Simulation summary

## MgFeCr4O8 (space group Imm2)
DFT (PBE) results
longest distance from Fe to its first shell of neighbours: 1.986 Å

## intermetallic Fe3CoPt3Ni5 (space group Pmm2, No. 25), +1% isotropic strain within the (001) plane
DFT (PBEsol) results
longest distance from Fe to its first shell of neighbours: 2.580 Å
strain normal to the (001) plane: -1.087 %

## FeNiB (iron nickel boride) (space group Amm2, No. 38)
DFT (PBE) results
longest distance from Fe to its first shell of neighbours: 2.708 Å

## intermetallic Fe2CoCu (space group P2/m, No. 10), +1.2% isotropic strain within the (001) plane
DFT (PBE) results
longest distance from Fe to its first shell of neighbours: 2.575 Å
strain normal to the (001) plane: -0.690 %

## intermetallic MoFeNi2 (space group Pmmm, No. 47), +3% isotropic strain within the (001) plane
DFT (PBEsol) results
longest distance from Fe to its first shell of neighbours: 2.619 Å
strain normal to the (001) plane: -1.718 %